Simulation summary

crystal & system & functional & result \\
\hline
free pair of neutral vanadium and zinc atoms & lowest state found, positive when the dipole vector (− to +) points toward Zn & scalar-relativistic r2SCAN & dipole moment (0.25 Å apart) -0.31 D; dipole moment (0.3 Å apart) 0.52 D; dipole moment (0.35 Å apart) -2.05 D; dipole moment (0.4 Å apart) -3.21 D; dipole moment (0.45 Å apart) -3.55 D; dipole moment (0.5 Å apart) -3.12 D \\
gaseous CHFBr2 & name: dibromofluoromethane & ωB97M-V without VV10//ωB97X-D3(BJ) & dipole moment 1.14 D; mean static electronic polarizability 8.71 Å³ \\
gaseous SiH3(NsBu2) & - & PBE0-D3(BJ) & dipole moment 1.30 D; HOMO energy -6.19 eV; calculated HOMO-LUMO gap 5.99 eV; zero-point energy 728.0 kJ/mol; standard entropy at 298 K 487 J/(mol K); harmonic wavenumber of the strongest infrared band 971 cm-1 \\
gaseous Sn(OAc)2 & name: bis(acetato)tin & ωB97M-V without VV10//ωB97X-D3(BJ) & dipole moment 0.93 D \\
gaseous SiH3Ph & - & PBE0-D3(BJ) & dipole moment 0.96 D; HOMO energy -7.42 eV; calculated HOMO-LUMO gap 6.66 eV; zero-point energy 303.2 kJ/mol; standard entropy at 298 K 336 J/(mol K); harmonic wavenumber of the strongest infrared band 923 cm-1 \\
free pair of neutral argon and strontium atoms & lowest state found, positive when the dipole vector (− to +) points toward Sr & scalar-relativistic r2SCAN & dipole moment (1.2 Å apart) -0.62 D; dipole moment (1.3 Å apart) -0.86 D; dipole moment (1.4 Å apart) -0.21 D; dipole moment (1.5 Å apart) 0.08 D; dipole moment (1.6 Å apart) 0.06 D; dipole moment (1.8 Å apart) -0.59 D \\
gaseous Nb((CH3)3CN)(N(CH3)2)3 & - & ωB97X-D3(BJ) & dipole moment 0.88 D \\
free pair of neutral neon and iron atoms & lowest state found, positive when the dipole vector (− to +) points toward Fe & scalar-relativistic r2SCAN & dipole moment (1 Å apart) -2.48 D; dipole moment (1.1 Å apart) -1.95 D; dipole moment (1.2 Å apart) -1.96 D; dipole moment (1.3 Å apart) -3.79 D; dipole moment (1.4 Å apart) -3.43 D; dipole moment (1.5 Å apart) -3.13 D \\
gaseous PtS & name: platinum monosulfide & ωB97M-V without VV10//ωB97X-D3(BJ) & dipole moment 2.11 D \\
gaseous W(CO)5(PH3) & name: pentacarbonyl(phosphine)tungsten & ωB97M-V without VV10//ωB97X-D3(BJ) & dipole moment 3.69 D \\
free pair of neutral sodium and chromium atoms & lowest state found, positive when the dipole vector (− to +) points toward Cr & scalar-relativistic r2SCAN & dipole moment (1.6 Å apart) -2.02 D; dipole moment (1.8 Å apart) -1.62 D; dipole moment (2 Å apart) -1.55 D; dipole moment (2.2 Å apart) -1.59 D; dipole moment (2.4 Å apart) -1.68 D; dipole moment (2.6 Å apart) -1.81 D \\
gaseous Rh(CH2CHCHCH2)(HCOO) & - & ωB97X-D3(BJ) & dipole moment 2.50 D \\
free pair of neutral yttrium and lutetium atoms & lowest state found, positive when the dipole vector (− to +) points toward Lu & scalar-relativistic r2SCAN & dipole moment (1.4 Å apart) -0.54 D; dipole moment (1.5 Å apart) -0.55 D; dipole moment (1.6 Å apart) -0.60 D; dipole moment (1.8 Å apart) -2.45 D; dipole moment (2 Å apart) -1.31 D; dipole moment (2.2 Å apart) -1.77 D \\
gaseous SiH2FBr & name: bromofluorosilane & ωB97M-V without VV10//ωB97X-D3(BJ) & dipole moment 1.32 D; mean static electronic polarizability 7.03 Å³ \\
gaseous Hf(Si(OSiH3)3)(CH3)2Cp & - & ωB97X-D3(BJ) & dipole moment 2.99 D \\
free pair of neutral fluorine and lutetium atoms & lowest state found, positive when the dipole vector (− to +) points toward Lu & scalar-relativistic r2SCAN & dipole moment (0.2 Å apart) 1.22 D; dipole moment (0.25 Å apart) 1.20 D; dipole moment (0.3 Å apart) 0.44 D; dipole moment (0.35 Å apart) -1.42 D; dipole moment (0.4 Å apart) -0.20 D; dipole moment (0.45 Å apart) 1.11 D \\
free pair of neutral gallium and zirconium atoms & lowest state found, positive when the dipole vector (− to +) points toward Zr & scalar-relativistic r2SCAN & dipole moment (2.2 Å apart) 2.21 D; dipole moment (2.4 Å apart) 2.53 D \\
gaseous MgI(OH) & name: hydroxoiodomagnesium & ωB97M-V without VV10//ωB97X-D3(BJ) & dipole moment 1.64 D \\
free pair of neutral chlorine and zirconium atoms & lowest state found, positive when the dipole vector (− to +) points toward Zr & scalar-relativistic r2SCAN & dipole moment (2 Å apart) 2.55 D \\
gaseous Ga(allyl) & - & PBE0-D3(BJ) & dipole moment 0.30 D; HOMO energy -6.05 eV; calculated HOMO-LUMO gap 4.65 eV; zero-point energy 179.6 kJ/mol; standard entropy at 298 K 307 J/(mol K); harmonic wavenumber of the strongest infrared band 844 cm-1 \\
an isolated pair of neutral Mn and In atoms & lowest electronic state found, positive if the In end is positive & scalar-relativistic r2SCAN & dipole moment (2.2 Å apart) -1.29 D; dipole moment (2.4 Å apart) -1.23 D; dipole moment (2.6 Å apart) -1.26 D \\
free pair of neutral chlorine and potassium atoms & lowest state found, positive when the dipole vector (− to +) points toward K & scalar-relativistic r2SCAN & dipole moment (1.6 Å apart) 3.00 D; dipole moment (1.8 Å apart) 5.00 D; dipole moment (2 Å apart) 6.41 D; dipole moment (2.2 Å apart) 7.59 D \\
gaseous Sc(NH2)3 & name: triamidoscandium & ωB97M-V without VV10//ωB97X-D3(BJ) & dipole moment 0.00 D \\
gaseous InMe2(nPr) & name: dimethyl(propyl)indium & ωB97M-V without VV10//ωB97X-D3(BJ) & dipole moment 0.29 D \\
gaseous SiClI2 & name: chlorodiiodosilyl radical & ωB97M-V without VV10//ωB97X-D3(BJ) & dipole moment 0.48 D \\
free pair of neutral cobalt and niobium atoms & lowest state found, positive when the dipole vector (− to +) points toward Nb & scalar-relativistic r2SCAN & dipole moment (0.25 Å apart) -1.04 D; dipole moment (0.3 Å apart) 5.20 D; dipole moment (0.35 Å apart) 3.81 D; dipole moment (0.4 Å apart) 2.29 D; dipole moment (0.45 Å apart) 1.28 D; dipole moment (0.5 Å apart) 0.61 D \\
free pair of neutral argon and technetium atoms & lowest state found, positive when the dipole vector (− to +) points toward Tc & scalar-relativistic r2SCAN & dipole moment (2 Å apart) -3.58 D; dipole moment (2.2 Å apart) -3.18 D; dipole moment (2.4 Å apart) -2.70 D; dipole moment (2.6 Å apart) -2.19 D; dipole moment (2.8 Å apart) -1.71 D; dipole moment (3 Å apart) -1.29 D \\
gaseous RhCp(CO)(OH2) & - & PBE0-D3(BJ) & dipole moment 2.99 D; HOMO energy -4.88 eV; calculated HOMO-LUMO gap 3.50 eV; zero-point energy 308.2 kJ/mol; standard entropy at 298 K 417 J/(mol K); harmonic wavenumber of the strongest infrared band 2041 cm-1 \\
gaseous Hf(C7H7)(C5H4Me) (C7H7 has SMILES C1=CC=C[CH-]C=C1) & from the crystal with space group P21/c, 4 formula units per primitive cell, hypothetical packing copied from the Zr analogue & rev-vdW-DF2 & dipole moment 2.34 D; mean Hf-C bond length 2.373 Å \\
gaseous RuO2I2 & name: diiododioxoruthenium & ωB97M-V without VV10//ωB97X-D3(BJ) & dipole moment 0.52 D \\
gaseous ZrClI & name: chloroiodozirconium & ωB97M-V without VV10//ωB97X-D3(BJ) & dipole moment 1.63 D \\
gaseous HfCp(NMe2)3 & name: (cyclopentadienyl)tris(dimethylamido)hafnium & ωB97M-V without VV10//ωB97X-D3(BJ) & dipole moment 0.35 D \\